formula & symmetry & system & theory & ΔE vs. competing-phase mixture (PBEsol) [meV per atom] \\
\hline
CsRbHfWB2O9 & P21 & compare: mixture & PBEsol against the same mixture & 36 \\
Lu2Ta3N4 & P63/mmc & compare: mixture & PBEsol against the same mixture relaxed again & 29 \\
Ta3Al2 & Cmmm & compare: mixture & PBEsol against the same mixture relaxed again & 33 \\
K5Li2Te2 & P4/nmm & compare: mixture & PBEsol against the same mixture relaxed again & 14 \\
La4InS3 & Pm-3m & compare: mixture & PBEsol against the same mixture relaxed again & 126 \\
Heusler DyCu2In & - & compare: mixture & PBEsol against the same mixture & 27 \\